First-principles data

Task: estimate the HSEsol result for Ca on Y's site next to F on O's site in cubic Y2O3 (Ia-3) (in its lowest form at each charge) (remark: the supercell may bias an open shell's anisotropy; not checked against measurements).
Answer: minimum eigenvalue of the elastic dipole tensor P(q = +1), electron chemical potential at the VBM (positive for a defect that expands the host) 2.3 eV, intermediate principal value of the elastic dipole tensor (positive = expansive) for charge state +1, Fermi level at the VBM 3.7 eV and elastic dipole tensor, max. principal value (q = +1, EF at VBM, > 0 for expansion) 4.7 eV

Task: estimate the r2SCAN on HSE06 geometries result for a silicon-on-nitrogen antisite defect neighboring a carbon atom occupying a nitrogen lattice site in β-N4Si3 (P63/m, no. 176) (charge +1, spin 1/2, on the N site with 3 Si at a mean 1.73 Å and the N site with 3 Si at a mean 1.73 Å, about C1 symmetry, nucleus: Si with 3 N at 1.73 to 1.76 Å and 1 C at 1.86 Å, 2.88 Å from the atom with the most spin) (remark: this charge is never the stable one).
Answer: ∫(ρ↑ − ρ↓) dV over the atom's Voronoi cell 0.009 electrons

Q: What does BEEF-vdW on rev-vdW-DF2 geometries give for an ordered monolayer of the carboxylic acid C3H6O2 (R-COOH → RCOO* + H*, R = ethyl, H* on a surface anion) on bare AlN(10-10) (3.24 molecules per nm², 1 per cell) (remark: not checked against measurements)?
A: The per-molecule reaction energy ΔEr (from the uncoated surface and gaseous reactant, ΔEr < 0 favorable) is -4.43 eV.

Task: estimate the r2SCAN on r2SCAN+rVV10 geometries result for a C atom (in C2H3O2; bonded to 2 O and C) of reacted acetic acid (split into C2H3O2 (on Zn) and H (on O)) on hydroxylated wurtzite ZnO(10-10) bearing terminal OH, bridging OH and H2O at 3.0, 3.0 and 3.0 per nm² respectively (areal coverage of 0.75 per square nanometer) (remark: other products may be lower).
Answer: initial-state Bader charge of C (no core hole) 1.67 e

Task: estimate the r2SCAN+rVV10 result for Cd on Al's site in Al2SbAs (P-4m2) (an ordered alloy).
Answer: unpaired electron count at charge 0 1 and unpaired electron count at charge -1 0.0

Q: What does HSE06 give for interstitial H in zinc-blende CdTe (F-43m) (net spin 1 μB at charge 0 and 0 μB at charge -1) (remark: one charge is never the lowest (negative U); one vibration describes it poorly; from an extrapolated curve; such values missed their lab check)?
A: The SHR in charge state -1, from the geometry of charge state 0 is 100.

Q: What does r2SCAN give for Ag segregated at the Σ9 (114)[1-10] symmetric tilt grain boundary in fcc Rh (most compressed Rh substitutional site, solute coverage 1/1.23 nm⁻²) (remark: this method missed its lab check)?
A: The solute binding energy relative to a substitutional site in bulk Rh, negative if bound is 0.02 eV.

Q: What does r2SCAN give for an yttrium atom occupying a zirconium lattice site neighboring a fluorine atom occupying an oxygen lattice site in monoclinic O2Zr (charge 0, on the O site with 3 Zr at 2.05 to 2.16 Å, atom: F with 2 Zr at 2.13 to 2.27 Å, 1 Y at 2.24 Å and 4 O at 2.51 to 2.76 Å, part of the defect)?
A: The ground-state partial charge on fluorine from Bader analysis is -0.81 e.

Task: estimate the rev-vdW-DF2 result for a single zirconium solute atom on a substitutional site 4.5 Å below the (0001) surface of titanium (remark: this method missed its lab check on pure metals; magnetic, but relaxed without spin).
Answer: ΔE_sub (Zr from Zr(s), Ti to Ti(s)) 0.19 eV

Q: What does HSE06 on r2SCAN geometries give for an O atom (bonded to 1 Ga and 3 Zn; 3.76 Å from the defect) at an O vacancy holding one H (charge -1; as H on metal; the missing O was bonded to 1 Ga and 2 Zn; nearest metals Zn at 1.3 Å, Zn at 2.0 Å, Ga at 2.7 Å, Ga at 3.2 Å and Ga at 3.4 Å) in a-GaZnO (Ga:Zn = 1:2) (remark: such values missed their lab check; a learned potential made the glass; metals trap two of the electrons, and in HSE06 such forms are almost never as stable as charge +1)?
A: The oxygen-17 quadrupolar coupling C_Q is -2.70 MHz.

Q: What does HSE06 at r2SCAN's lattice give for an aluminum atom occupying a lanthanum lattice site in hexagonal La2O3 (P-3m1, no. 164) (charge +1, C1 but nearly Cs symmetry, local vibrational mode: the 3rd highest of 4, mostly of atoms other than the defect's Al) (remark: its lab check passed, but had no case like this)?
A: The harmonic frequency ω is 664 cm-1.

Task: estimate the LAK + Landauer transport result for B substituting for Si at the (111) twin boundary in MnP-type NiSi (2.63 solute atoms per nm²) (remark: the same calculation in r2SCAN missed its lab check on pure metals' clean boundaries; may not be converged).
Answer: solute-induced increase in specific grain boundary resistance -0.030 fΩ m², specific resistance (resistance × area) 1.60 fΩ m², mean reflection coefficient for electrons 49.3 % and Landauer conductance per unit area 0.3079 ×10¹⁵ S/m²

Task: estimate the r2SCAN result for Ar bound to the Si vacancy in Ni3Si (Pm-3m, no. 221) (Ar coordinated by 12 Ni) (remark: rough, from a coarse k-mesh).
Answer: trace of the relaxation volume tensor 11.5 Å^3

Task: estimate the HISS + one-dimensional multiphonon theory with HSE06 coupling result for As on N's site next to F on N's site in wurtzite GaN (P63mc) (net spin 0 μB at charge +2 and 1 μB at charge +1, in a metastable form at charge +2) (remark: one charge is never the lowest (negative U); one vibration describes it poorly; such values missed their lab check badly, and real capture can be far faster).
Answer: direct multiphonon hole capture cross-section at 300 K, charge state +1 1.3e-22 cm²

Q: What does RPBE//r2SCAN+rVV10 give for initially bare α-MoO3(010), after replacing 3.1 O per nm² by 2 Cl each (1.29 nm² cell) (remark: a rebuilt layer, which a real surface needn't reach; the slab may be too thin)?
A: The shift of the vacuum level from the unmodified surface, relative to the potential deep in the slab is -0.67 eV.

Task: estimate the r2SCAN+rVV10 result for the ligand transfer F* + SiCl4 → Cl* + SiFCl3, which hands Cl to the added Zr atom (originally bonded to 6 F; already with 2 Cl in place of as many F) on β-ZrF4(100) with one added ZrF4 unit (1.54 nm² surface cell) (remark: not checked against measurements; the product has a lower form).
Answer: reaction energy at infinite separation of both reactants and products 0.42 eV and product desorption energy 0.58 eV

Task: estimate the PBEsol on r2SCAN geometries result for an extra Zn atom in amorphous La2O3 (charge +2, Fermi level at mid-gap, mean over cells' lowest sites) (remark: not checked against measurements; a learned potential made the glass; the glass settled further in some cells).
Answer: E_sol (ref. bulk Zn) -0.34 eV and insertion energy relative to an isolated Zn atom -1.92 eV

Q: What does DD-PBE0 on r2SCAN geometries give for an extra Ge atom in amorphous ZrO2 (mean over cells' lowest sites) (remark: not checked against measurements; a learned potential made the glass)?
A: The (4+/2+) CTL above the VBM is 3.26 eV.

Q: What does PBEsol on r2SCAN geometries give for a niobium atom occupying a tungsten lattice site in CW2 (P-31m, no. 162) (rich limits from the elemental reference phases or the onset of spontaneous vacancy formation, neglecting secondary compound phases) (remark: not checked against measurements)?
A: The solution energy of Nb under W-rich conditions, relative to bulk Nb is -1.01 eV and the solution energy of Nb under C-rich conditions, relative to bulk Nb is -1.12 eV.

Task: estimate the PBEsol on r2SCAN geometries result for an extra Ni atom in hydrogenated amorphous carbon (a-C:H) with 36% H (charge -1, Fermi level at mid-gap, mean over cells' lowest sites) (remark: not checked against measurements; the glass is a bond-switching model).
Answer: E_sol (ref. bulk Ni) 2.00 eV and insertion energy relative to an isolated Ni atom -3.46 eV

Q: What does r2SCAN give for interstitial boron in AlAs8Ga7 (F-43m, no. 216) (alloy with an ordered atomic arrangement)?
A: The Bader charge on B for defect charge state q = +1 is -0.10 e and the Bader charge on B for defect charge state q = -1 is -0.34 e.

Q: What does r2SCAN+rVV10 give for the reaction Si-F + H2S → Si-SH + HF of one molecule with one Si-F bond in fluorosilicate glass (SiOF) with 7% F (modelled as Si36F8O68) (at the bond with the lowest transition state found) (remark: barely checked against measurements; the glass is a bond-switching model; probably about 0.2 eV too low, to judge by coupled cluster on molecules)?
A: The E_act with respect to the molecule's most favorable state next to the bond is 1.86 eV.

Q: What does r2SCAN+rVV10//rev-vdW-DF2 give for SiH2Cl2(ads) → SiHCl2(ads) + H(ads) on CoSi2(111) (Si termination, Co precoverage 5.4 nm⁻²) (surface cell area 1.12 nm²) (remark: the same calculation in rev-vdW-DF2 missed its lab check on clean surfaces' barriers; may include the slab's own magnetism)?
A: The Ea of the reverse step, with the products adsorbed apart as the reference is 0.28 eV and the saddle-point energy with respect to the gaseous reactant is -2.44 eV.

Q: What does HSE06 on r2SCAN geometries give for an O atom (bonded to 1 In, 1 Ga and 2 Zn at 1.83 to 2.53 Å) in amorphous mixed oxide of indium, gallium and zinc in the atomic proportions 1:3:6 (melt-quench model no. 5, without defects) (remark: such values missed their lab check; a learned potential made the glass)?
A: The oxygen-17 quadrupolar coupling C_Q is 5.06 MHz.

Task: estimate the ωB97M-V//ωB97X-D3(BJ) result for gaseous Co(CO)2(NO)(NCMe) (name: (acetonitrile)dicarbonyl(nitrosyl)cobalt) (remark: spin-contaminated).
Answer: Co 3d character of the vertically ionized orbital 48 %, N 2p character of the vertically ionized orbital 24 %, O 2p character of the vertically ionized orbital 18 % and r_rms of the orbital vacated on vertical ionisation 1.6 angstrom

Q: What does G0W0@ωB97X-D3(BJ)//ωB97X-D3(BJ) give for gaseous Ta(SiMe3)F4 (name: tetrafluoro(trimethylsilyl)tantalum) (remark: not checked against measurements)?
A: The binding energy of occupied level 7, counted from the highest, with levels of like energy grouped is 14.7 eV, the binding energy of occupied level 8, counted from the highest, with levels of like energy grouped is 14.8 eV, the binding energy of occupied level 9, counted from the highest, with levels of like energy grouped is 14.9 eV, the binding energy of occupied level 10, counted from the highest, with levels of like energy grouped is 15.0 eV, the binding energy of occupied level 11, counted from the highest, with levels of like energy grouped is 15.2 eV and the binding energy of occupied level 12, counted from the highest, with levels of like energy grouped is 15.2 eV.

Q: What does r2SCAN+rVV10 give for a vanadium atom occupying a cadmium lattice site in cadmoselite (CdSe)?
A: The unpaired electron count at charge +1 is 2, the unpaired electron count at charge 0 is 3, the local magnetic moment on the V atom in charge state +1, within its PAW sphere is 1.91 μB and the local magnetic moment on the V atom in charge state 0, within its PAW sphere is 2.50 μB.

Q: What does r2SCAN on HSE06 geometries give for interstitial copper neighboring a strontium atom occupying a hafnium lattice site in baddeleyite-type HfO2 (defect charge +2, electron spin 1/2, point symmetry ~C1)?
A: The spin population summed over all Cu atoms is 0.00 electrons, the spin population summed over all Hf atoms is -0.03 electrons, the spin population summed over all O atoms is 1.01 electrons and the spin population summed over all Sr atoms is 0.02 electrons.

Task: estimate the RPBE//rev-vdW-DF2 result for AlH(CH3)2(ads) → Al(CH3)2(ads) + H(ads) on Al-terminated Al3Ti(110), N(CH3)2-precovered at 3.6 nm⁻² (surface cell area 1.4 nm²) (remark: the layer rearranges into a higher form than its reference, and a lower one may exist; an adsorbed state may be short-lived; it may split as it lands; only an estimate, as no saddle converged).
Answer: activation energy from the adsorbed reactant 0.03 eV

Q: What does LC-ωPBE-D3(BJ)/SMD//B3LYP-D4 give for the aqueous oxidation of the Si-H bond of SiH2(CH3)-H (a cluster model of hydrogen-rich SiC or SiCO) by H2O2 (etchant conc. 1 M, single-step oxidation, 3 added explicit H₂O) (remark: this method missed its lab check)?
A: The ΔG of the reactant complex vs. separated reactants (25 °C) is 28.1 kJ/mol, the Gibbs free energy of the transition state (Si–O and H–O formation, Si–H and O–O cleavage) relative to the separated reactants at 25 °C is 162.2 kJ/mol and the G_rel of the product complex (25 °C, reference: infinitely separated reactants) is -405.4 kJ/mol.

Task: estimate the ωB97M-V/SMD//B3LYP-D4 result for the aqueous oxidation of the Si-P bond of Si(OH)3-PH2 (a cluster model of phosphorus-doped silicon) by peracetic acid (microsolvated by 3 additional H2O, c(etchant) = 1 mol/L, oxidation in multiple steps) (remark: this method missed its lab check; the change with temperature is unreliable; B3LYP-D4 and ωB97M-V disagree, so the saddle may be misplaced).
Answer: effective activation Gibbs energy at 80 °C (maximum rise above the lowest preceding minimum, reactants included) 98.3 kJ/mol and log₁₀(k_TST/s⁻¹) per bond (80 °C, [etchant] = 1 M) -1.7

Q: What does transition-state theory on HSE06-D3(BJ)//r2SCAN+rVV10 give for the reaction O-H* + BCl3 → O-BCl2* + HCl (first ligand exchange) on chlorinated α-Al2O3(0001) bearing 5.1 nm⁻² terminal Cl and 5.1 nm⁻² bridging OH (1.37 nm² supercell) (remark: r2SCAN+rVV10 missed its lab check on barriers)?
A: The decadic logarithm of the rate of passage over the barrier (s⁻¹ per empty site) starting from gas at 1 Torr and 100 °C is -17.5, the decadic logarithm of the rate of passage over the barrier (s⁻¹ per empty site) starting from gas at 1 Torr and 200 °C is -13.2, the decadic logarithm of the rate of passage over the barrier (s⁻¹ per empty site) starting from gas at 1 Torr and 300 °C is -10.3, the decadic logarithm of the rate of passage over the barrier (s⁻¹ per empty site) starting from gas at 1 Torr and 400 °C is -8.2, the log10 of the first-order rate constant in s⁻¹ for barrier crossing from the adsorbed state at 100 °C is -9.9 and the log10 of the first-order rate constant in s⁻¹ for barrier crossing from the adsorbed state at 200 °C is -5.0.